DFT results

According to r2SCAN+rVV10, monoclinic AgAtCl2 (C2/m, #12) has an E(VB) − E(VB−1) of 0.46 eV.

According to r²SCAN, tetragonal ScCr2Al4 (I4/mmm, #139) has a μ0M of 0.013 T and a spin polarization ratio at the Fermi level of -4 %.